When an In atom (with a share of the trapped electrons; neighbours O at 2.15, 2.17, 2.17, 2.21 and 2.38 Å; nearest metal Ga at 2.53 Å; 4.04 Å from the defect) at interstitial H (charge -1; as a hydroxyl; nearest metals Ga at 2.4 Å, Ga at 2.4 Å, Zn at 2.5 Å, In at 3.1 Å and In at 3.2 Å) in a-InGaZnO₄ (cooling rate 3 K/ps) is calculated with DFT-r2SCAN (remark: such values missed their lab check, which had only other elements; a learned potential made the glass; metals trap two of the electrons, and in HSE06 such forms are almost never as stable as charge +1; includes a lasting rearrangement of the glass; the sign means little, as η is near 1), the quadrupole coupling C_Q of ¹¹⁵In is 285 MHz and the field-gradient asymmetry η is 0.99.